Computed values

compound, symmetry, method, remark, result
Co₃AlCu₃, "Imm2, no. 44", EAM (force field), without LO-TO splitting, ω_max(Γ) 287 cm^-1
RhCu, "I4₁/amd, no. 141", DFT (LDA), -, average DOS within approximately ±0.2 eV of the Fermi level 1.379 states/eV per atom; ⟨vF⟩ 2.101 10⁵ m/s